Calculated properties

According to r²SCAN, a Ga atom (bonded to 4 O; 3.97 Å from the defect) at an O vacancy (charge 0; the missing O was bonded to 1 Ga and 2 Zn; nearest metals Ga at 1.4 Å, Zn at 1.6 Å, Zn at 2.4 Å, Zn at 3.2 Å and In at 3.5 Å) in a-InGaZnO$_4$ at a low density of 5.24 g/cm³ (remark: not checked against measurements; a learned potential made the glass; with the core hole its sign may differ) has an initial-state Ga 1s binding-energy shift (relative to its element's mean in the defect-free film) of -0.12 eV and an initial-state Ga 1s binding-energy shift (relative to the same atom without the defect) of 0.05 eV.